formula & space group & system & functional & calculated electronic band gap [eV] & lab value \\
\hline
Br6CsHgLa & P312, trigonal & 1 GPa & HSE06 & 3.17 & - \\
BaAu2SiTe3Se & P1 & - & r²SCAN+D3(BJ)-ATM & 0.81 & - \\
CoPd3 & I4/mmm & - & HSE06 & 0.00 & - \\
rock-salt SrO & Fm-3m & - & DD-r²SCANH & 6.09 & band gap 5.7 eV \\
MgO4Te & I-4, tetragonal & - & LDA & 3.13 & - \\
ScAuGaAl4 & P4/mmm & - & r²SCAN & 0.00 & - \\
Cs2MoO2S2 & C2/c & - & HSE06 & 3.20 & - \\
AgLaSnSr & F-43m, cubic & - & HSE06 & 0.00 & - \\
S2Sc2Te & Immm, orthorhombic & biaxial ε_∥ = +1.5%, (100) plane & GW (G0W0@HSE06) & 2.07 & - \\
Ga6La2PtRh & Amm2, orthorhombic & - & HSE06 & 0.00 & - \\
CaMg2Al2Se6 & P1 & - & DD-r²SCANH & 3.71 & - \\
K2Pt & Fm-3m, cubic & - & HSE06 & 2.14 & - \\
BaCa2O6Se & R-3, rhombohedral & - & optB88-vdW & 1.63 & - \\
CsO3RbSn2 & R-3m, rhombohedral & 6 GPa & GW (G0W0@HSE06) & 1.74 & - \\
orthorhombic Br3CsPb & - & +0.8% [010] uniaxial strain & PBEsol & 2.71 & - \\
Hf2N6NbZr3 & P-6m2, hexagonal & - & r²SCAN & 0.00 & - \\
CdZnSi2Sb2P2 & C2 & - & LDA & 0.39 & - \\
As2GaIn4N3 & R3m, rhombohedral & - & N12 & 0.00 & - \\
Cs2H2Pd & I4/mmm, tetragonal & - & PBEsol & 1.31 & - \\
Ag2LuY3 & P4/mmm, tetragonal & - & HSE06 & 0.00 & - \\
CaO6OsRu & P312, trigonal & lattice fixed to that of SrOsRuO6 & evGW0@r²SCAN & 0.45 & - \\
Cu2ZnBr4 & P-42m & - & HISS & 3.46 & - \\
AuF6O2 & P-1, triclinic & - & vdW-DF-C09 & 0.39 & - \\
Sc5InN6 & P-3m1 & - & B3PW91 & 1.69 & - \\
ordered MgSe0.5Te0.5 & P4/mmm, tetragonal & - & HSEsol & 1.38 & - \\
HO2Ta & R3m, rhombohedral & - & GW (G0W0@HSE06) & 4.78 & - \\
Al3AsBi4In2 & R3m, rhombohedral & lattice fixed to that of In2Al3AsSb4 & HISS & 0.00 & - \\
Al2BaSe2Te2 & Cccm, orthorhombic & +1% [100] uniaxial strain & rev-vdW-DF2 & 2.01 & - \\
CdHfN2 & I-42d, tetragonal & lattice fixed to that of ZnHfN2 & HSE06 & 2.82 & - \\
As2Ga5InP4 & P1, triclinic & - & HSE06 & 1.82 & - \\
Br4VZn & C2/m, monoclinic & lattice fixed to that of VCdBr4 & HSE06+D3(BJ) & 2.87 & - \\
Br2HgO2SnSr & Cm, monoclinic & lattice fixed to that of SrSnHgO2Cl2 & HSE06 & 3.07 & - \\